BiSbSe2Te, sheet by WC (remark: doubtful: it includes the strain energy of another functional's geometry) => mixing enthalpy ΔH_mix with respect to Bi₂Se₂Te and Sb₂Se₂Te in the same 2D structure 0.626 meV atom⁻¹